{"formula": "solid Gd(C13H28N3)3 (C13H28N3 has SMILES CC(C)N=C([N-]C(C)C)N(C(C)C)C(C)C)", "case": "molecular crystal, space group P21/c, 4 formula units per primitive cell, hypothetical packing copied from the Ce analogue", "xc": "rev-vdW-DF2", "average Gd-N bond distance [Å]": 2.413, "smallest intermolecular H–H separation [Å]": 2.09, "smallest intermolecular C–H separation [Å]": 2.78, "smallest intermolecular C–C separation [Å]": 3.45}